DFT results

compound	space group	method	remark	result
tetragonal AsCa<sub>4</sub>ClS<sub>2</sub>	I4/mmm	PET-MAD-S 1.6 (machine-learned potential)	without LO-TO splitting	top zone-centre optical mode 233 cm⁻¹
tetragonal AgPt<sub>2</sub>SnSr	I-4m2	PBEsol	-	average DOS within approximately ±0.2 eV of the Fermi level 0.448 states/eV per atom; Hill-averaged shear modulus G<sub>H</sub> 22.30 GPa; Young's modulus (Voigt–Reuss–Hill average) 62.25 GPa; single-crystal elastic constant C11 113.9 GPa; single-crystal elastic constant C12 76.64 GPa; single-crystal elastic constant C13 98.73 GPa